Computed values

Hg2 N1 O4 in P21/c by r2SCAN+rVV10 → hole effective mass mh* at 28° to the [10−1] axis 0.61 m0, hole effective mass mh* at 11° to the [101] axis 1.6 m0, effective hole mass parallel to b 3.5 m0